Q: What does r²SCAN + SOC give for KInMo₂O₈ (space group Pnma)?
A: The valence-band spin splitting is 0.00 meV, the α (VB spin splitting) is 0.00 eV Å, the conduction-band spin splitting Δ_c is 0.00 meV and the linear spin-splitting coefficient of the conduction band is 0.00 eV Å.

Q: What does r²SCAN + SOC give for C₁₉H₁₄F₂O₅ (space group P1̄)?
A: The valence-band spin splitting is 0.00 meV, the α (VB spin splitting) is 0.00 eV Å, the conduction-band spin splitting Δ_c is 0.00 meV and the linear spin-splitting coefficient of the conduction band is 0.00 eV Å.

Q: What does r²SCAN + SOC give for BaIn₂TiF₈ (space group P2/m)?
A: The valence-band spin splitting is 0.00 meV, the α (VB spin splitting) is 0.00 eV Å, the conduction-band spin splitting Δ_c is 0.00 meV and the linear spin-splitting coefficient of the conduction band is 0.00 eV Å.

Task: estimate the r²SCAN + SOC result for C₈H₅NO (space group P2₁/c).
Answer: valence-band spin splitting 0.00 meV, α (VB spin splitting) 0.00 eV Å, conduction-band spin splitting Δ_c 0.00 meV and linear spin-splitting coefficient of the conduction band 0.00 eV Å